First-principles data

At the DFT (r2SCAN) level, zirconium on the titanium site in Co1 In1 S3 Ti1 (space group P2<sub>1</sub>/m, #11) (on 1 of 6 sublattice sites) shows a DOS near E<sub>F</sub> (about ±0.4 eV) of 0.246 states/eV per atom, a spin polarization near E<sub>F</sub> of -45.53 %, a net spin magnetization integrated over the cell of 11.45 μ_B and a largest on-site spin moment of 1.912 μ_B.